compound & symmetry & case & theory & electron affinity [eV] \\
\hline
TlI$_{3}$ (thallium triiodide) & Pnma, no. 62 & (0 0 1) surface plane, 14.4 Å thick layer & r2SCAN meta-GGA & 4.50 \\
CuMgP(11$\bar{2}$0) & P6$_{3}$mc, no. 186 & 11.8 Å thick layer & SCAN+rVV10 & 2.95 \\
SrV$_{2}$O$_{6}$ (strontium metavanadate) & C2/c, no. 15 & (0 0 1) surface plane, 11.2 Å thick layer & PBEsol+U & 3.41 \\
Ag$_{2}$TeI$_{4}$(1 0 0) & I4/m, no. 87 & 8.0 Å thick layer & N12-SX & 4.20 \\